DFT results

compound & space group & case & theory & result \\
\hline
δ-titanium nitride & - & -1.5% biaxial strain in the (001) plane & MEAM (force field) & softest optical mode frequency at q = 0 (negative if unstable) 408.4 1/cm \\
Al$_{2}$N$_{5}$Sc$_{2}$Y & Cm & - & DFT (PBE) & m$_{h}$* (harmonic average over directions) 0.443 m₀ \\
TiTaO4 & Cmmm & -1% biaxial strain in the (100) plane & DFT (PBEsol) & magnetization M 0.04 μ_B/atom \\
WO$_{2}$ (tungsten dioxide) & - & free-standing 2D crystal & HSE06 hybrid DFT & computed band gap E$_{g}$ 2.11 eV \\
tetragonal BaCaZr$_2$O$_6$ & P4/mmm & - & r2SCAN meta-GGA & E$_{f}$ -3.55 eV/atom \\
AgCrMn$_{3}$O$_{8}$ & C2/m & - & DFT (PBEsol) & largest on-site spin moment 2.711 μB \\
C$_{4}$MoTa$_{2}$V & C2/m & +2% biaxial strain in the (001) plane & PW91 & electronic density of states near the Fermi level (within about 0.2 eV) 0.424 states/eV per atom \\
hcp thallium & - & - & DFT-LDA & electronic density of states near the Fermi level (within about 0.2 eV) 0.393 states/eV per atom; ħω_p (directional average) 8.046 eV; ω$_{p}$ (basal plane) 7.527 eV; c-axis unscreened plasma energy 8.994 eV; orientationally averaged ρλ figure of merit 10.44 10⁻¹⁶ Ω m²; in-plane ρλ product 11.93 10⁻¹⁶ Ω m² \\